First-principles data

trigonal V2CoNi2Si4 in P3m1; HSE; calculated band gap 0.00 eV
orthorhombic BaSrRu2O6 in Imm2, +0.75% strain applied along the [001] axis; HSE; calculated band gap 0.00 eV
trigonal Mn3Co4Pt3 in P3m1; r²SCAN; calculated band gap 0.00 eV
monoclinic Mg2MnWO6 in P21/c, ferromagnetic order; HSE; calculated band gap 1.98 eV
trigonal V5W4 in P-3m1; SCAN; calculated band gap 0.00 eV
ZrS in P4/nmm, +3% biaxial strain in the (110) plane; HSE; calculated band gap 0.00 eV; vs experiment: unstrained ZrS (NaCl type, Fm-3m): band gap 0 eV (a metal, no gap)
trigonal TiPtS2Se2 in P-3m1; HSE; calculated band gap 0.33 eV
LiBi4Sb3O14 in C2/c; CAM-B3LYP; calculated band gap 6.52 eV
monoclinic Au2HfSSe2 in C2/m; GGA-PBEsol; calculated band gap 0.23 eV
tetragonal Y5NiSe4 in I4/m, biaxial ε∥ = +0.8%, (001) plane; HSE; calculated band gap 0.00 eV
AuGeBi in P3m1; HSE; calculated band gap 0.00 eV
rhombohedral LaRu2FeO6 in R3, biaxial ε∥ = +2.4%, (0001) plane; HSE; calculated band gap 0.00 eV
monoclinic YLuCl2Br4 in C2; r²SCANh; calculated band gap 5.34 eV
orthorhombic Sc2CoAs in Amm2, ε_biax = +2.4% in the (010) plane, all other strains zero; r²SCAN; calculated band gap 0.00 eV
CaNi2Sb2O4Se2 in I4/mmm, +1.2% uniaxial strain along [110]; PBEsol+DMFT; calculated band gap 0.00 eV
tetragonal CsSrBi in P4/nmm, P = 3 GPa; HLE16; calculated band gap 2.06 eV